Calculated properties

1. orthorhombic CaSbBr in #69: SevenNet-0 (machine-learned potential) energy of formation -1.19 eV/atom
2. rhombohedral LaLuAl2O6 in #155: PBEsol (remark: doubtful: it includes the strain energy of another functional's geometry) energy of formation -3.32 eV/atom
3. monoclinic MgSn5O6 in #8: SevenNet-l3i5+D3(BJ) (machine-learned potential) energy of formation -1.51 eV/atom
4. Pb3VMnO8 in R3m: PBEsol energy of formation -1.67 eV/atom